Simulation summary

r2SCAN gives trigonal Co₂Al₂Si (#164) (under uniaxial strain of -2% in the [0001] direction) a near-Fermi-level density of states (DOS, window half-width ≈ 0.2 eV) of 0.586 states/eV per atom, an energy relative to the unstrained structure of 4.899 meV/atom and a σ (uniaxial, tension positive) of -6.303 GPa.

PBEsol gives trigonal CaLa₂Te₃ (#164) a near-Fermi-level density of states (DOS, window half-width ≈ 0.2 eV) of 0.492 states/eV per atom, a Hill shear modulus of 24.82 GPa, a Young's modulus E in the Hill approximation of 64.22 GPa, a c11 of 82.70 GPa, a c12 of 28.35 GPa and a c13 of 43.63 GPa.

r2SCAN gives TaPt5 (C2/m) (+3% biaxial strain in the (001) plane) a near-Fermi-level density of states (DOS, window half-width ≈ 0.2 eV) of 0.624 states/eV per atom, an energy relative to the unstrained structure of 27.87 meV/atom and a mean biaxial stress (tension positive) of 9.279 GPa.

PBEsol predicts that Ag3SeF2 (Immm) has a near-Fermi-level density of states (DOS, window half-width ≈ 0.2 eV) of 0.235 states/eV per atom, a Hill shear modulus of 5.95 GPa, a Young's modulus E in the Hill approximation of 17.35 GPa, a Poisson's ratio (Voigt–Reuss–Hill average) of 0.458, a longitudinal wave velocity of the polycrystalline aggregate of 3.195 km/s and an isotropic aggregate VS of 0.893 km/s.